Simulation summary

[optB88-vdW//rev-vdW-DF2] CHOH adsorbed on Mo(110) precovered with 10.7 O per nm², 1.12 nm² cell (remark: the same calculation in rev-vdW-DF2 missed its lab check on clean surfaces; the layer has a lower arrangement that the search missed): E_f [CH4(g)/H2O(g)/H2(g) reference] = 1.20 eV
[hybrid DFT (HSE06)] wurtzite GaN [P63mc], As on Ga's site, charge +1, spin 1/2, about C3v symmetry, nucleus: Ga with 4 N at 1.93 to 2.01 Å, 3.86 Å from the atom with the most spin, mean of 6 alike (remark: this charge is never the stable one; the isotropic part lacks core polarization): isotropic hf interaction constant a of ⁶⁹Ga = -11.1 MHz, b(⁶⁹Ga) (axial hf term, A∥ = a + 2b) = 0.39 MHz
[ωB97M-V/C-PCM//B3LYP-D4] the aqueous cleavage of the Si-O bond of Si(OH)2-O in the ring Si(OH)2O(SiH2O)4 (a cluster model of SiO2) by HF with H3O⁺, 3 further explicit waters, etchant at 1 mol/L, its parts already together, associative path (remark: this method missed its lab check): maximum Gibbs energy rise from the reactants or any minimum to a later transition state at 25 °C = 76.7 kJ/mol, per-bond log10 TST rate (rate in s⁻¹) for 1 M preassociated etchant at T = 25 °C = -0.7
[LAK on r2SCAN geometries] amorphous indium gallium zinc oxide with an atomic ratio of In:Ga:Zn = 10:1:1, In atom (bonded to 6 O; 2.59 Å from the defect) at an O vacancy holding one H (charge +1; as H on metal; the missing O was bonded to 4 In; nearest metals In at 2.1 Å, In at 2.2 Å, In at 2.3 Å, In at 2.6 Å and In at 3.5 Å) (remark: such values missed their lab check, which had only other elements; a learned potential made the glass): indium-115 quadrupolar coupling C_Q = 232 MHz
[RPBE//rev-vdW-DF2] CpH adsorbed on Sc/Si-terminated ScSi(010) (axes c < a < b) (remark: the same calculation in rev-vdW-DF2 missed its lab check): adsorption energy E_ads (negative = bound) = -0.31 eV, formation energy ΔEf with respect to gaseous CH4 and H2 = 6.19 eV
[ωB97M-V//ωB97X-D3(BJ)] gaseous Al(allyl)2, name: bis(allyl)aluminium: weight of Al-centered 3p orbitals in the vertical-ionization hole orbital = 32 %, weight of C-centered 2p orbitals in the vertical-ionization hole orbital = 32 %, weight of Al-centered 3s orbitals in the vertical-ionization hole orbital = 26 %, portion of the vertically ionised orbital falling outside the shells occupied in the free atoms = 5 %, RMS radius of the orbital vacated by vertical ionization = 2.2 Å
[r2SCAN+rVV10] densified amorphous SiO2, one He atom, at one cell's bottleneck, in a ring of 8 Si and 8 O atoms, centred 1.91 Å from the nearest atom of the undisturbed glass, closest contact He to O 2.16 Å (remark: the glass is a bond-switching model): jump length across the barrier = 4.6 Å, max. net displacement of a matrix atom in the diffusion jump = 0.2 Å, single-hop migration barrier from the shallower site (coarser settings) = 0.34 eV, single-jump Ea from the more stable side (coarser settings) = 0.48 eV
[CCSD(T)//PBE0-D3(BJ)] gas-phase reaction PtMe2(cod) + H2 → PtHMe(cod) + CH4, cod: 1,5-cyclooctadiene (remark: not checked against measurements): ΔrH(298 K) = -46.4 kJ/mol
[rev-vdW-DF2] Ag substituting for one Ir atom 4.6 Å beneath the stepped Ir(211) surface (remark: this method missed its lab check on pure metals): substitution energy of Ag for Ir relative to bulk Ag and bulk Ir = 1.55 eV
[r2SCAN+rVV10] bare W(110), reaction Mo(CO)6 → Mo(CO)5* + CO* at a full inhibitor layer of 1,3-dimethylimidazol-2-ylidene (bound by IMe → C5H7N2* + ½ H2; 3.4 per nm²), 1.48 nm² cell (remark: not checked against measurements; other bonds change too; the top may be a constrained point on the way into the layer): transition-state energy referenced to the reactants at infinite separation = -0.44 eV, transition-state energy difference between the inhibited and uninhibited surfaces (inhibited − uninhibited, each at its best site) = 5.16 eV
[ωB97M-V without VV10//ωB97X-D3(BJ)] gaseous GaMe2(OtBu), name: (tert-butoxo)dimethylgallium (remark: not checked against measurements): average static electronic dipole polarizability = 16.1 Å3
[ωB97M-V//PBE0-D3(BJ)] gas-phase reaction ScCp2H → ScCp2 + H (remark: not checked against measurements): ΔH_diss(298 K) of the bond = 283.1 kJ/mol, reaction free energy at 298 K and 1 bar = 247 kJ/mol, reaction free energy at 500 K and 1 bar = 223 kJ/mol, reaction free energy at 700 K and 1 bar = 200 kJ/mol
[rev-vdW-DF2] surface decomposition of W(OH)* to WO* + H* on the Si termination of tetragonal-phase WSi2(112) (remark: this method missed its lab check; the barrier may be too low, as DFT didn't follow the whole path): energy barrier for the surface reaction from the adsorbed initial state = 1.22 eV
[transition-state theory on ωB97M-V//r2SCAN+rVV10] clean a-Al2O3 surface, reaction Hf(NEtMe)4 → Hf(NEtMe)3* + NEtMe* (Hf(NEtMe)4 = tetrakis(ethylmethylamido)hafnium), 1.11 nm² cell, gas at 10 Pa (remark: r2SCAN+rVV10 missed its lab check on sticking probabilities; an unconfirmed saddle; crowded by its periodic images; one patch of a glass that a learned potential made; with estimated vibrations): log10 of the reverse rate constant in s⁻¹ at 250 °C = 12.3
[optB88-vdW//rev-vdW-DF2] RuCl2(CO)3 adsorbed at the Ru/Si-terminated (110) face of CsCl-type RuSi (remark: the same calculation in rev-vdW-DF2 missed its lab check on binding energies): harmonic-oscillator adsorption free energy at 10 Pa, 200 °C = -1.67 eV, harmonic-oscillator adsorption free energy at 10 Pa, 300 °C = -1.37 eV, harmonic-oscillator adsorption free energy at 10 Pa, 400 °C = -1.09 eV
[r2SCAN ΔSCF on r2SCAN+rVV10 geometries] clean MgO(100) surface, O atom (bonded to O and 2 Mg of the surface) of adsorbed atomic O, coverage 0.71 per nm² (remark: not checked against measurements; less sure, as electrons probably drifted into a level that the hole pulls down): O 1s XPS peak shift in binding energy, referenced to O with 2 bonded H neighbours in H2O vapour = -4.36 eV, final-state contribution to the O 1s core-level shift relative to O bonded to 2 H in gas-phase H2O = -3.48 eV